DFT results

At the HSE03 level, Ti$_4$La$_2$LiNaO$_{12}$ (I4/mmm, tetragonal) (remark: doubtful: it includes the strain energy of another functional's geometry) shows an energy of mixing from NaLaTi2O6 and LiLaTi2O6 in the P4/mmm structure of 0.078 meV/atom.